{"compound": "Cl diffusion along the fcc Ir Σ3[1-10](112) STGB", "method": "DFT (r2SCAN)", "remark": "this method missed its lab check", "segregation energy from its most stable site in bulk Ir (negative if bound) [eV]": -1.52}